Calculated properties

Crystal & Symmetry & System & Functional & Remark & Result & experiment \\
\hline
TeBr3 & Cm & at 1 GPa & HSE06+D3 & - & longest Br bond length in the first coordination shell 2.839 Å; (V − V$_{0}$)/V$_{0}$ -10.48 % & - \\
AlMgPdZr & F-43m & on the lattice of MgZrPdZn & DFT-HSE06 & - & DOS within ~0.2 eV of E$_{F}$ 0.361 states/eV per atom; Fermi velocity averaged over the Fermi surface 6.327 10⁵ m/s & - \\
CsRbTe$_{2}$ & Pmc2$_{1}$ & +2% biaxial strain in the (001) plane & DFT-PBEsol & - & volume per atom 41.1 A^3/atom & - \\
WC-type ZrSe & P-6m2 & - & DFT-r2SCAN & - & lattice parameter along the a axis 3.579 Å; unit-cell edge length c 3.627 Å; density ρ 7.023 g/cm3; mean distance to the closest neighbouring atom 2.749 Å; average distance from Se to its 6 nearest neighbors 2.749 Å & - \\
CdPb$_{2}$S$_{5}$Sn$_{2}$ & R-3m & -0.75% biaxial strain in the (0001) plane & r2SCAN+rVV10 & - & volume per atom 24.0 A^3/atom & - \\
Mo$_{3}$W$_{2}$ & I4/mmm & - & DFT-r2SCAN & - & lattice parameter along the a axis 3.157 Å; unit-cell edge length c 15.79 Å; density ρ 13.83 g/cm3; mean distance to the closest neighbouring atom 2.734 Å & - \\
NbPd & P4/mmm & - & SevenNet-0 (machine-learned potential) & - & volume per atom 16.6 A^3/atom & - \\
CHf$_{2}$Sb & R-3m & - & DFT-PBEsol & - & orientationally averaged ρλ figure of merit 11.37 10⁻¹⁶ Ω m²; ρλ figure of merit for basal-plane transport 8.657 10⁻¹⁶ Ω m²; c-axis resistivity scaling figure of merit (ρ$_{0λ}$) 30.53 10⁻¹⁶ Ω m²; isotropic Poisson ratio (VRH) 0.349; polycrystalline longitudinal elastic wave velocity v$_{l}$ 4.241 km/s; transverse acoustic velocity v$_{T}$ in polycrystalline form 2.041 km/s & - \\
Mg2SiO4 & I-42d & at 1.5 GPa & HSE06+BSE & - & binding energy of the first direct exciton 0.794 eV; refractive index at 589 nm including excitonic effects 1.717 & Mg2SiO4 (orthorhombic, Pnma) at ambient pressure: refractive index = 1.65 (at 589 nm) \\
IrMnNiV & Pmmm & -1% uniaxial strain along [100] & DFT-PBEsol & doubtful & minimum optical phonon frequency ω$_{min}$ at the Γ point (imaginary modes negative) 152.1 cm-1 & - \\
As$_{5}$GaSc$_{4}$ & Imm2 & - & OFR2 & - & formation energy per atom -0.81 eV atom⁻¹ & - \\
φ-AgIn$_{2}$ & - & -1.5% biaxial strain in the (110) plane & HISS & - & DOS within ~0.2 eV of E$_{F}$ 0.291 states/eV per atom; energy relative to the unstrained structure 0.710 meV per atom; half-trace of the in-plane stress tensor (compression negative) -0.682 GPa & - \\